Compound, Symmetry, System, Method, Remark, Electron effective mass [m_e], measured
LaSO, Cmce, -, GGA-PBEsol, -, 0.63, -
Sn3SiC4, P-43m, -, LDA, -, 3.49, -
3R-MoS2, R3m, -0.5% biaxial strain in the (0001) plane, GGA-PBE, -, 0.59, "MoS2 (P63/mmc): electron mass = 0.85 m_e (approximate, electron-doped surface layer, density of order 1e13 cm-2, ARPES)"
Sr2HfMnO6, I4/m, -, GGA-PBEsol, doubtful, 0.87, -